{"compound": "HfO2(-111) (monoclinic, hydroxylated, 2.3 terminal OH nm⁻² + 2.3 bridging OH nm⁻²)", "system": "Cl atom (in Cl4W; bonded to W, and to Hf of the surface; Cl-W 2.64 Å, Cl-surface Hf 2.59 Å) of the adsorbed product of the step O-H* + WCl5 → O-WCl4* + HCl, coverage 0.76 per nm²", "method": "HSE06 ΔSCF on r2SCAN+rVV10 geometries", "remark": "its lab check passed, but had no case like this; the product may have lower forms", "Cl 2p3/2 core-level binding energy (CLBE, from the surface's pre-adsorption vacuum level, aligned to one measured peak) [eV]": 203.69}